First-principles data

a free-standing (111) film of 3 cation layers cut from polar orthorhombic (Pca21) HfO2, polar axis c, 1×2 cell, with 1 × (O²⁻ added on the positive face and O²⁻ taken off on the negative face) per 90 Å² cell / LDA on r2SCAN+rVV10 geometries (remark: not checked against measurements) / surface energy γ (mean of both faces) 1.60 J m-2 / total energy relative to the bulk m-phase (P21/c) 794.5 meV per cation / parent bulk phase energy with the monoclinic (P21/c) bulk set to zero 48.6 meV per cation / per-pair energy of adding charges to the surfaces of the bare film (negative means energetically favourable) 0.092 eV / vacuum level of the positively polarized surface relative to the negatively polarized surface 0.19 eV